Simulation summary

- surface-hydroxylated m-HfO2(-111) (2.3 OH_t and 2.3 OH_br per nm²), surface Hf atom (bonded to 6 O, and to O of the adsorbate; 1.9 Å below the adsorbate-free surface's top heavy atom) beside the adsorbed product of the step O-W(NtBu)2(NMe2)* + H2O → O-W(NtBu)2(OH)* + HNMe2 (earlier: W(NtBu)2(NMe2)2 binds at O-H and loses NMe2 as HNMe2), adsorption density 0.76 nm⁻²: HSE06 ΔSCF on r2SCAN+rVV10 geometries (remark: its lab check passed, but had no case like this; the product may have lower forms; less sure for a transition metal in a compound) ΔE_B(Hf 4f7/2) relative to the substrate line -0.04 eV